Computed values

Q: What does PBEsol give for the Ru vacancy on the (11-20) surface of hcp Ru (without surface reconstruction) (remark: the same calculation in r2SCAN missed its lab check on pure metals' adatoms; uses lower magnetic states in which it wasn't relaxed; this ideal face wouldn't be stable in equilibrium)?
A: The migration barrier along [001] is 0.87 eV, the diffusion activation energy (formation + migration) along [001] is 1.13 eV, the migration energy perpendicular to [001] is 1.57 eV and the activation energy Q for diffusion across the [001] direction, including formation and migration is 1.83 eV.

Q: What does B2GP-PLYP-D3(BJ)//ωB97X-D3(BJ) give for gaseous MgF2 (name: magnesium difluoride)?
A: The ionisation energy (vertical) is 13.55 eV.

Q: What does rev-vdW-DF2 give for interstitial O in the Nb(110) subsurface (O areal density 1.6 nm⁻², energetically preferred site in the top 2.15 Å of the solid) (remark: this method missed its lab check on pure metals)?
A: The O absorption energy relative to H2O(g) − H2(g) (negative if exothermic) is -1.10 eV and the relative energy vs. surface O is 1.39 eV.

Q: What does ωB97M-V//ωB97X-D3(BJ) give for the gas-phase ion-pair formation e⁻ + Ru(CO)4(CNMe) → Ru(CO)3(CNMe)⁻ + CO⁺ + e⁻ (CNMe: methyl isocyanide) (remark: not checked against measurements; far from the other functionals)?
A: The thermochemical threshold at 0 K is 14.41 eV.

Task: estimate the scalar-relativistic CCSD(T) result for an isolated pair of neutral Sn and Lu atoms (lowest electronic state found, head-on collision, by centre-of-mass energy) (remark: not checked against measurements).
Answer: r_min at 1 eV 2.157 angstrom, r_min at 3 eV 2.035 angstrom, r_min at 10 eV 1.795 angstrom, r_min at 30 eV 1.533 angstrom and r_min at 100 eV 1.236 angstrom

Task: estimate the rev-vdW-DF2 result for Os_ad on free-standing ML 2H-MoTe2 (remark: the same atoms are lower as another defect; not checked against measurements).
Answer: binding energy of the free neutral atom to the sheet (positive if bound) 3.05 eV

Task: estimate the r²SCAN result for off-center H_Rh in Rh (space group No. 225).
Answer: ΔV_rel, 216-site supercell -3.4 Å3, distance from the point-defect atom to the closest rhodium atom 1.81 angstrom, off-center displacement of the H defect atom 1.25 angstrom and Q_Bader(H), defect atom -0.11 e

Q: What does LDA give for TiO2 (rutile) ((100) film at 0% biaxial strain, space group P42/mnm, the ideal rutile cell's axes) (remark: the same calculation in r2SCAN+rVV10 missed its lab check; r2SCAN+rVV10 missed a lab check of how strain shifts anatase's soft mode; undoped rutile TiO2 comes out much too soft)?
A: The soft-mode frequency (E ∥ a) is 130 1/cm, the wavenumber of the soft transverse optical phonon polarised along b is 129 1/cm, the soft-mode frequency along the c axis is 123 1/cm, the ratio of the soft-mode dielectric strength to the ionic permittivity along a is 0.97, the soft-mode fraction of the ionic dielectric constant along b is 0.97 and the fraction of the c-axis ionic permittivity due to the soft mode is 1.